Calculated properties

| Compound | Case | Method | Remark | In, Ga and H hyperfine-induced ESR width (SD of the full spectrum about its centre) [mT] | Standard deviation of the full EPR spectrum due to In, Ga and H hyperfine splittings excluding the largest-contributing nucleus [mT] | Spin participation ratio (as a fraction of a cell of about 170 atoms) |
|---|---|---|---|---|---|---|
| amorphous phase of InGaZnO4 (270 K/ps quench) | O vacancy (charge +1; the missing O was bonded to 2 In and 1 Ga; nearest metals Ga at 1.3 Å, In at 2.3 Å, In at 3.0 Å, Zn at 3.1 Å and Zn at 3.6 Å) | HSE06 on r²SCAN geometries | not checked against measurements; a learned potential made the glass; it may ionize in a larger cell; this form is never the stable one in HSE06 | 131.2 | 50.8 | 0.028 |